Simulation summary

## hydrogen interstitial close to the amorphous Al2O3/amorphous In3GaZn2O8 interface, distance to interface 1 = 0.5 Å, in a-In3GaZn2O8, CN(O) = 1 at q = +1, CN(In) = 1 and CN(Zn) = 1 at q = -1
HSE06 results
remark: one site in one model; this method missed its lab check
isotropic H-1 hyperfine coupling of the atom with the most spin (charge state 0): 1375.4 MHz

## interface-adjacent H interstitial at the coherent Al0.25Ga0.75N/GaN(0001) heterointerface, 2.5 Å into GaN from interface 2, N face (000-1) of GaN against Al0.25Ga0.75N, bonded to 1 N at charge +1 and to 3 Ga at charge -1
HSE06 results
remark: one site in one model; this method missed its lab check
isotropic H-1 hyperfine coupling of the atom with the most spin (charge state 0): 1196.8 MHz

## hydrogen interstitial close to the amorphous Al2O3/amorphous InGaZnO4 interface, on the a-Al2O3 side, 5.2 Å from interface 2, bonds: 1 O at charge +1, 3 Al at charge -1
HSE06 results
remark: one site in one model; this method missed its lab check
isotropic H-1 hyperfine coupling of the atom with the most spin (charge state 0): 1309.0 MHz

## hydrogen interstitial close to the amorphous SiO2/amorphous InGaZnO4 interface, on the a-SiO2 side, 4.1 Å from interface 2, bonds: 1 O at charge +1, 1 Si at charge -1
HSE06 results
remark: one site in one model; this method missed its lab check
isotropic H-1 hyperfine coupling of the atom with the most spin (charge state 0): 1459.2 MHz

## hydrogen interstitial close to the amorphous HfO2/amorphous InGaZn4O7 interface, on the a-InGaZn4O7 side, 3.4 Å from interface 1, bonds: 1 O at charge +1, 2 Zn at charge -1
HSE06 results
remark: one site in one model; a charge may be bound only by the small cell; this method missed its lab check
isotropic H-1 hyperfine coupling of the atom with the most spin (charge state 0): 1074.9 MHz

## V_O–2H complex near the interface of a-Al2O3 on a-InGa3Zn2O8, at a depth of 0.3 Å in amorphous InGa3Zn2O8 from interface 1
HSE06 results
remark: one site in one model; this method missed its lab check
isotropic H-1 hyperfine coupling of the atom with the most spin (charge state +1): 1007.0 MHz